{"formula": "NH adsorbed on Al/Cu-terminated θ-CuAl2(101)", "xc": "rev-vdW-DF2", "minimum adsorbate–surface N–Al distance [Å]": 1.86, "minimum adsorbate–surface N–Cu distance [Å]": 2.06, "N–H bond length in the adsorbate [Å]": 1.02}
{"formula": "TDMAZ on clean Al(111)", "case": "intact molecule, surface coverage 0.91 nm^-2", "xc": "vdW-DF2", "remark": "may include a relaxation of the slab itself", "shortest N-Al bond length between adsorbate and surface [Å]": 1.99}